Calculated properties

amorphous GeSe, reaction Ge-Se + CH3OH → Ge-OCH3 + H-Se of one molecule with one Ge-Se bond, at one 2.41 Å bond picked for a low transition state and for a low product, with the attacked Ge bonded to 1 Se and 3 Ge, and the leaving Se to 2 Ge at an angle of 113° to the bond; r2SCAN on r2SCAN+rVV10 geometries (remark: barely checked against measurements; a learned potential made the glass; probably about 0.2 eV too low, to judge by coupled cluster on molecules; the attacked bond doesn't fully break); TS energy (relative to the isolated molecule and bare glass): 1.26 eV; E_TS − E(lowest state of the molecule beside the bond): 1.65 eV
thermal ALD of CuAl on Al/Cu-terminated η2-CuAl(001) (axes b < c < a) from [Cu(Me-amd)]2, then AlCl3, then H2, doses: 10 Pa for 2 s then 100 Pa for 10 s then 100 Pa for 10 s, with 5 s purges, Me-amd: N,N'-dimethylacetamidinate; a mean-field microkinetic model on rev-vdW-DF2 (worse than guessing on published processes) (remark: this model missed its lab check; growth from the precursor alone may be false; the precursor already loosens a ligand as it lands; the model has no sink for the precursor's carbon, so any that stays limits growth; saturation is unsure, as dense layers rebuild the surface; no growth of CuAl, with solid C favoured; that may be false, as this functional puts deposition too far uphill); net Al growth per cycle at 100 °C: 0.00 atoms/nm²; net Cu growth per cycle at 100 °C: 0.00 atoms/nm²
the reaction Ni(EtCp)2(g) → Ni(s) + 19/2 C(s) + 9/2 CH4(g); optB88-vdW//rev-vdW-DF2 (remark: this method missed its lab check, putting depositions too far uphill); electronic energy of reaction: -5.90 eV; thermodynamic driving force as ΔG of reaction at 200 °C, each gas at 1 bar: -7.95 eV; thermodynamic driving force as ΔG of reaction at 300 °C, each gas at 1 bar: -8.33 eV; thermodynamic driving force as ΔG of reaction at 400 °C, each gas at 1 bar: -8.68 eV
Zn2SnO4 (P4122) with W replacing 12.5% of the Sn atoms, i.e. 1.5×10²¹ W atoms per cm³, periodic array of neutral dopants, at the undoped r2SCAN lattice, no spin-orbit coupling; LAK on r2SCAN geometries (remark: not checked against measurements; dopant states pin the Fermi level, so the carrier count is an estimate); lowest maj.-spin W d-level centroid in the CB, E − E_VBM: 2.57 eV; bottom edge of the lowest W d level (majority spin) in the CB relative to the VBM: 2.41 eV; top of the lowest majority-spin W d level in the conduction band above the valence band edge: 2.72 eV; electron filling of the lowest-lying majority-spin tungsten d level within the conduction band: 96 %; W site-projected fraction of the lowest majority-channel W d-like CB state: 72 %
TiRu (Pm-3m, cubic), potassium diffusing by the vacancy mechanism, on Ru's site, paired with a vacancy of Ru; RPBE on r2SCAN geometries (remark: the same calculation in r2SCAN missed its lab check); activation energy of diffusion at a fixed vacancy concentration: 3.31 eV
Li-P codoped zincblende AlN with 4.17% and 4.17% of the cations replaced, respectively, stress-free, one quasi-random Al44Li2P2N48 cell; DFT-r2SCAN (remark: not checked against measurements); lattice constant a: 4.364 Å
Pb2ZrTiO6 (R3m), Bi on Ti's site, with the pure elements as reservoirs; r2SCAN with HSE06 band edges (remark: not checked against measurements); formation energy for E_F in the middle of the band gap: 7.67 eV; stable charge state q at midgap E_F: -1 e
otherwise bare InP(110), reaction Al(CH3)2* → AlCH3* + CH3(g) (desorption of a radical) at a surface P atom, 1.47 nm² cell; HSE06-D3(BJ)//r2SCAN+rVV10 (remark: not checked against measurements); desorption energy (E_des): 2.94 eV
an extra Pd atom in amorphous Cu50Zr50, relaxed from the largest voids, mean over sites; DFT-r2SCAN (remark: not checked against measurements; a learned potential made the glass; other atoms move most in some hops); E_sol at the saddle point of the easiest hop, referenced to bulk Pd: -0.12 eV
amorphous InZnO_x (In/Zn = 5/1), O atom (bonded to 4 In at 2.06 to 2.45 Å), defect-free, quenched sample 3; HSE06 on r2SCAN geometries (remark: such values missed their lab check; a learned potential made the glass); NQCC C_Q for ¹⁷O: 2.49 MHz
SiH3N(CH3)2* → SiH2N(CH3)2* + H* on the Si-terminated TaSi2(10-12) surface with 3.9 N(CH3)2/nm² preadsorbed, 1.53 nm² cell; rev-vdW-DF2 (remark: this method missed its lab check on clean surfaces' barriers; the layer rearranges into a higher form than its reference, and a lower one may exist; any barrier to entering the layer is left out; no saddle, as the path falls straight to the products; the top lies below the separated reactants or products); energy of the highest point on the proposed path relative to the gas-phase reactant: -0.40 eV
amorphous InZnO_x (In/Zn = 1/1), O atom (neighbours Zn at 1.93 Å (which has 4 O), Zn at 1.97 Å (3 O), In at 2.21 Å (5 O), In at 2.49 Å (5 O); 2.77 Å from the defect) at an O vacancy with one H 2.2 Å away (charge -1; as H on metal; the missing O was bonded to 2 In and 1 Zn; the metals nearest to the vacant site are In at 1.6 Å, In at 1.8 Å, Zn at 2.3 Å, In at 3.2 Å and In at 3.3 Å); HSE06 on r2SCAN geometries (remark: such values missed their lab check; a learned potential made the glass; the structure isn't a minimum in HSE06; it may ionize in a larger cell; metals trap two of the electrons, and in HSE06 such forms are almost never as stable as charge +1); NQCC C_Q for ¹⁷O: 2.87 MHz; EFG asymmetry parameter η: 0.30
GaAs(110) with one OH adsorbed at each top-layer Ga site and one H at each top-layer As site, C atom (in C2H5Zn; bonded to 2 H, C and Zn) of the adsorbed product of the step O-H* + ZnEt2 → O-ZnEt* + C2H6, coverage 0.74 per nm²; r2SCAN ΔSCF on r2SCAN+rVV10 geometries (remark: not checked against measurements; the surface is metastable, as it has a lower form; the product may have lower forms); C 1s XPS binding-energy shift relative to C bonded to 2 H, C and Zn in gas-phase DEZn: -1.20 eV; ΔE_i for C 1s relative to C bonded to 2 H, C and Zn in gaseous ZnEt2: 0.12 eV; final-state (screening) part of the C 1s shift (relative to C bonded to 2 H, C and Zn in gaseous ZnEt2): -1.32 eV
gas-phase dissociative ionization e⁻ + Ru(vtms)(CO)3 → Ru(CO)3⁺ + SiMe3(vinyl) + 2 e⁻, vtms: vinyltrimethylsilane; ωB97M-V//ωB97X-D3(BJ) (remark: not checked against measurements; far from the other functionals); thermochemical threshold E_th(0 K): 8.89 eV
amorphous InGaZnO4 quenched at 3 K/ps, Zn atom (bonded to 4 O; 3.45 Å from the defect) at an O vacancy with one H 2.1 Å away (charge -1; as H on metal; the missing O was bonded to 2 In, 1 Ga and 1 Zn; the metals nearest to the vacant site are In at 1.3 Å, In at 2.1 Å, Ga at 2.3 Å, Zn at 2.7 Å and Ga at 3.4 Å); LAK on r2SCAN geometries (remark: such values missed their lab check; a learned potential made the glass; metals trap two of the electrons, and in HSE06 such forms are almost never as stable as charge +1); C_Q(⁶⁷Zn): 26.4 MHz
bare Ir(111), band of the symmetric Ir-O stretch of O bonded to three Ir (one mode per cell) at the reacting site after the step MoO2Cl2 → MoOCl2* + O*, 1.0 nm² cell; rev-vdW-DF2 (remark: not checked against measurements; the product may have lower forms); surface-normal component of the infrared intensity per cell: 1.6 km/mol